amorphous In-Ga-Zn-O (In:Ga:Zn = 5:1:6), O atom (neighbours Zn at 1.90 Å (which has 4 O), In at 2.05 Å (5 O), In at 2.14 Å (6 O); 2.43 Å from the defect) at an O vacancy holding two H (charge +1; as two H on metals; the missing O was bonded to 2 In and 1 Ga; nearest metals Ga at 1.7 Å, In at 2.1 Å, Zn at 3.1 Å, In at 3.3 Å and Zn at 3.3 Å) | LAK on r²SCAN geometries (remark: a learned potential made the glass; the structure isn't a minimum in HSE06; this form is never the stable one in HSE06) | isotropic ¹⁷O hyperfine coupling -45.9 MHz | principal ¹⁷O hyperfine value (smallest in size) -21.8 MHz | principal ¹⁷O hyperfine value (middle in size) -22.1 MHz | principal ¹⁷O hyperfine value (largest in size) -93.7 MHz
a-Ga2O3, O atom (neighbours Ga at 1.87 Å (which has 3 O), Ga at 1.95 Å (5 O), Ga at 1.95 Å (4 O); 1.91 Å from the defect) at an O vacancy holding one H (charge 0; as H on metal; the missing O was bonded to 3 Ga; nearest metals Ga at 1.2 Å, Ga at 1.8 Å, Ga at 2.5 Å, Ga at 3.1 Å and Ga at 3.2 Å) | r2SCAN meta-GGA (remark: not checked against measurements; a learned potential made the glass; this form is never the stable one in HSE06) | isotropic ¹⁷O hyperfine coupling -35.6 MHz | principal ¹⁷O hyperfine value (smallest in size) -20.2 MHz | principal ¹⁷O hyperfine value (middle in size) -20.5 MHz | principal ¹⁷O hyperfine value (largest in size) -66.1 MHz
a-InGaZnO4 (cooling rate 3 K/ps), O atom (neighbours Ga at 1.85 Å (which has 4 O), Ga at 1.96 Å (4 O), In at 2.17 Å (6 O); 2.79 Å from the defect) at an O vacancy (charge +1; the missing O was bonded to 1 Ga and 2 Zn; nearest metals Ga at 1.5 Å, Zn at 2.0 Å, Zn at 2.0 Å, Ga at 2.9 Å and Ga at 3.0 Å) | LAK on r²SCAN geometries (remark: not checked against measurements; a learned potential made the glass; this form is never the stable one in HSE06) | isotropic ¹⁷O hyperfine coupling -37.8 MHz | principal ¹⁷O hyperfine value (smallest in size) -27.8 MHz | principal ¹⁷O hyperfine value (middle in size) -28.0 MHz | principal ¹⁷O hyperfine value (largest in size) -57.6 MHz
amorphous oxide of In and Zn in the atomic ratio 1:3, O atom (neighbours Zn at 1.96 Å (which has 4 O), Zn at 2.01 Å (4 O), Zn at 2.04 Å (4 O), In at 2.27 Å (5 O); 2.68 Å from the defect) at interstitial H (charge 0; as H on metal; nearest metals Zn at 1.7 Å, Zn at 2.1 Å, Zn at 2.8 Å, Zn at 3.0 Å and Zn at 3.1 Å) | HSE06 on r²SCAN geometries (remark: a learned potential made the glass; the structure isn't a minimum in HSE06; this form is never the stable one in HSE06) | isotropic ¹⁷O hyperfine coupling -25.2 MHz | principal ¹⁷O hyperfine value (smallest in size) -12.7 MHz | principal ¹⁷O hyperfine value (middle in size) -13.0 MHz | principal ¹⁷O hyperfine value (largest in size) -49.9 MHz
amorphous oxide of Ga and Zn in the atomic ratio 1:5, O atom (neighbours Zn at 1.91 Å (which has 3 O), Zn at 2.01 Å (4 O), Zn at 2.05 Å (4 O), Zn at 2.08 Å (4 O); 3.82 Å from the defect) at an O vacancy holding one H (charge 0; as H on metal; the missing O was bonded to 5 Zn; nearest metals Zn at 2.0 Å, Zn at 2.2 Å, Zn at 2.2 Å, Zn at 2.4 Å and Zn at 2.4 Å) | HSE06 on r²SCAN geometries (remark: not checked against measurements; a learned potential made the glass; it may ionize in a larger cell; this form is never the stable one in HSE06) | isotropic ¹⁷O hyperfine coupling -49.7 MHz | principal ¹⁷O hyperfine value (smallest in size) -39.3 MHz | principal ¹⁷O hyperfine value (middle in size) -39.8 MHz | principal ¹⁷O hyperfine value (largest in size) -69.9 MHz
amorphous In-Ga-Zn-O (In:Ga:Zn = 1:4:1), O atom (neighbours Ga at 1.83 Å (which has 4 O), Ga at 1.86 Å (4 O); H at 2.22 Å; 2.22 Å from the defect) at interstitial H (charge 0; as H on metal; nearest metals Zn at 1.7 Å, Ga at 2.1 Å, Ga at 2.6 Å, Ga at 2.7 Å and Ga at 3.1 Å) | LAK on r²SCAN geometries (remark: a learned potential made the glass; this form is never the stable one in HSE06) | isotropic ¹⁷O hyperfine coupling -36.9 MHz | principal ¹⁷O hyperfine value (smallest in size) -21.5 MHz | principal ¹⁷O hyperfine value (middle in size) -21.9 MHz | principal ¹⁷O hyperfine value (largest in size) -67.4 MHz
amorphous In-Zn oxide (In:Zn = 1:1), O atom (neighbours Zn at 1.93 Å (which has 4 O), Zn at 1.96 Å (4 O), In at 2.06 Å (5 O), Zn at 2.23 Å (4 O); 2.31 Å from the defect) at interstitial H (charge 0; as H on metal; nearest metals Zn at 1.7 Å, Zn at 1.9 Å, Zn at 2.5 Å, Zn at 3.1 Å and Zn at 3.1 Å) | HSE06 on r²SCAN geometries (remark: a learned potential made the glass; the structure isn't a minimum in HSE06; this form is never the stable one in HSE06) | isotropic ¹⁷O hyperfine coupling -47.4 MHz | principal ¹⁷O hyperfine value (smallest in size) -32.2 MHz | principal ¹⁷O hyperfine value (middle in size) -32.5 MHz | principal ¹⁷O hyperfine value (largest in size) -77.4 MHz
amorphous oxide of In and Zn in the atomic ratio 1:2, O atom (neighbours Zn at 1.91 Å (which has 3 O), Zn at 1.99 Å (4 O), Zn at 2.14 Å (5 O), In at 2.24 Å (4 O); 3.3 Å from the defect) at an O vacancy holding one H (charge 0; as H on metal; the missing O was bonded to 1 In and 2 Zn; nearest metals Zn at 1.8 Å, Zn at 2.0 Å, In at 2.1 Å, In at 3.2 Å and Zn at 3.3 Å) | LAK on r²SCAN geometries (remark: not checked against measurements; a learned potential made the glass; it may ionize in a larger cell; this form is never the stable one in HSE06) | isotropic ¹⁷O hyperfine coupling -98.0 MHz | principal ¹⁷O hyperfine value (smallest in size) -90.0 MHz | principal ¹⁷O hyperfine value (middle in size) -91.0 MHz | principal ¹⁷O hyperfine value (largest in size) -113 MHz
amorphous Ga-Zn oxide (Ga:Zn = 2:1), O atom (neighbours Ga at 1.84 Å (which has 3 O), Ga at 1.87 Å (4 O), Zn at 1.91 Å (4 O); 2.87 Å from the defect) at an O vacancy (charge +1; the missing O was bonded to 2 Ga and 1 Zn; nearest metals Ga at 1.7 Å, Ga at 1.8 Å, Zn at 2.2 Å, Zn at 3.0 Å and Ga at 3.0 Å) | LAK on r²SCAN geometries (remark: not checked against measurements; a learned potential made the glass; this form is never the stable one in HSE06) | isotropic ¹⁷O hyperfine coupling -36.0 MHz | principal ¹⁷O hyperfine value (smallest in size) -26.3 MHz | principal ¹⁷O hyperfine value (middle in size) -26.4 MHz | principal ¹⁷O hyperfine value (largest in size) -55.2 MHz
amorphous oxide of In and Ga in the atomic ratio 1:5, O atom (neighbours Ga at 1.88 Å (which has 4 O), Ga at 1.90 Å (4 O), Ga at 2.01 Å (4 O); 2.87 Å from the defect) at an O vacancy (charge +1; the missing O was bonded to 3 Ga; nearest metals Ga at 1.7 Å, Ga at 1.9 Å, Ga at 2.2 Å, Ga at 3.4 Å and Ga at 3.5 Å) | LAK on r²SCAN geometries (remark: not checked against measurements; a learned potential made the glass; this form is never the stable one in HSE06) | isotropic ¹⁷O hyperfine coupling -96.0 MHz | principal ¹⁷O hyperfine value (smallest in size) -82.0 MHz | principal ¹⁷O hyperfine value (middle in size) -82.0 MHz | principal ¹⁷O hyperfine value (largest in size) -125 MHz
amorphous In-Ga-Zn-O (In:Ga:Zn = 3:1:1), O atom (neighbours Zn at 2.02 Å (which has 4 O), In at 2.10 Å (5 O), In at 2.32 Å (6 O), In at 2.57 Å (7 O); 2.91 Å from the defect) at an O vacancy (charge +1; the missing O was bonded to 2 In and 1 Ga; nearest metals Ga at 1.9 Å, In at 2.2 Å, In at 2.6 Å, In at 3.5 Å and In at 3.7 Å) | LAK on r²SCAN geometries (remark: not checked against measurements; a learned potential made the glass; it may ionize in a larger cell; this form is never the stable one in HSE06) | isotropic ¹⁷O hyperfine coupling -59.1 MHz | principal ¹⁷O hyperfine value (smallest in size) -51.9 MHz | principal ¹⁷O hyperfine value (middle in size) -52.2 MHz | principal ¹⁷O hyperfine value (largest in size) -73.0 MHz
amorphous In-Ga-Zn oxide (In:Ga:Zn = 1:1:2), O atom (neighbours Ga at 1.87 Å (which has 3 O), Zn at 1.90 Å (3 O), In at 2.11 Å (5 O); 2.89 Å from the defect) at an O vacancy (charge +1; the missing O was bonded to 2 In, 1 Ga and 1 Zn; nearest metals Ga at 1.9 Å, In at 2.1 Å, Zn at 2.5 Å, In at 2.7 Å and Ga at 3.0 Å) | HSE06 on r²SCAN geometries (remark: not checked against measurements; a learned potential made the glass; this form is never the stable one in HSE06) | isotropic ¹⁷O hyperfine coupling -52.3 MHz | principal ¹⁷O hyperfine value (smallest in size) -44.2 MHz | principal ¹⁷O hyperfine value (middle in size) -44.6 MHz | principal ¹⁷O hyperfine value (largest in size) -68.3 MHz
amorphous In-Ga-Zn-O (In:Ga:Zn = 1:3:2), O atom (neighbours Ga at 1.86 Å (which has 3 O), Ga at 1.87 Å (4 O), Ga at 1.88 Å (4 O); 3.07 Å from the defect) at an O vacancy (charge +1; the missing O was bonded to 2 Ga and 1 Zn; nearest metals Ga at 1.6 Å, Zn at 1.9 Å, Ga at 2.5 Å, Ga at 3.0 Å and In at 3.5 Å) | r2SCAN meta-GGA (remark: not checked against measurements; a learned potential made the glass; it may ionize in a larger cell; this form is never the stable one in HSE06) | isotropic ¹⁷O hyperfine coupling -72.4 MHz | principal ¹⁷O hyperfine value (smallest in size) -64.5 MHz | principal ¹⁷O hyperfine value (middle in size) -64.8 MHz | principal ¹⁷O hyperfine value (largest in size) -87.8 MHz
amorphous In-Ga-Zn-O (In:Ga:Zn = 1:3:6), O atom (neighbours Ga at 1.94 Å (which has 5 O), Zn at 1.95 Å (3 O), Zn at 2.05 Å (5 O), In at 2.23 Å (6 O); 3.09 Å from the defect) at an O vacancy (charge +1; the missing O was bonded to 1 Ga and 3 Zn; nearest metals Zn at 1.8 Å, Zn at 2.1 Å, Zn at 2.3 Å, Ga at 2.7 Å and Zn at 2.9 Å) | HSE06 on r²SCAN geometries (remark: not checked against measurements; a learned potential made the glass; this form is never the stable one in HSE06) | isotropic ¹⁷O hyperfine coupling -37.6 MHz | principal ¹⁷O hyperfine value (smallest in size) -29.3 MHz | principal ¹⁷O hyperfine value (middle in size) -29.6 MHz | principal ¹⁷O hyperfine value (largest in size) -54.0 MHz
amorphous In-Ga-Zn-O (In:Ga:Zn = 2:1:1), O atom (neighbours Zn at 1.97 Å (which has 4 O), In at 2.15 Å (4 O), In at 2.16 Å (5 O), In at 2.44 Å (6 O); 2.57 Å from the defect) at interstitial H (charge 0; as H on metal; nearest metals Zn at 1.8 Å, Zn at 1.9 Å, In at 2.0 Å, Zn at 2.4 Å and Ga at 3.2 Å) | r2SCAN meta-GGA (remark: a learned potential made the glass; this form is never the stable one in HSE06) | isotropic ¹⁷O hyperfine coupling -23.1 MHz | principal ¹⁷O hyperfine value (smallest in size) -7.9 MHz | principal ¹⁷O hyperfine value (middle in size) -8.1 MHz | principal ¹⁷O hyperfine value (largest in size) -53.3 MHz
amorphous In-Ga-Zn-O (In:Ga:Zn = 1:1:4), O atom (neighbours Ga at 1.85 Å (which has 4 O), Zn at 1.93 Å (3 O), Zn at 2.23 Å (4 O), In at 2.37 Å (5 O); 3.3 Å from the defect) at an O vacancy (charge +1; the missing O was bonded to 4 Zn; nearest metals Zn at 1.9 Å, Zn at 1.9 Å, Zn at 2.7 Å, Zn at 2.7 Å and Zn at 3.4 Å) | r2SCAN meta-GGA (remark: not checked against measurements; a learned potential made the glass; it may ionize in a larger cell; this form is never the stable one in HSE06) | isotropic ¹⁷O hyperfine coupling -31.5 MHz | principal ¹⁷O hyperfine value (smallest in size) -23.4 MHz | principal ¹⁷O hyperfine value (middle in size) -23.5 MHz | principal ¹⁷O hyperfine value (largest in size) -47.7 MHz